crystal	case	theory	remark	¹⁷O NMR quadrupolar coupling parameter C_Q [MHz]
InGaZnO4 in a low-density amorphous state at 5.24 g/cm³	O atom (bonded to 2 Ga and 1 Zn; to 1 In, 2 Ga and 1 Zn without the defect; 3.11 Å from the defect) at an O vacancy holding one H (charge -1; as H on metal; the missing O was bonded to 2 In and 1 Zn; nearest metals In at 1.6 Å, In at 1.8 Å, Zn at 2.2 Å, Zn at 2.6 Å and In at 3.4 Å)	LAK on r2SCAN geometries	such values missed their lab check; a learned potential made the glass; metals trap two of the electrons, and in HSE06 such forms are almost never as stable as charge +1	3.96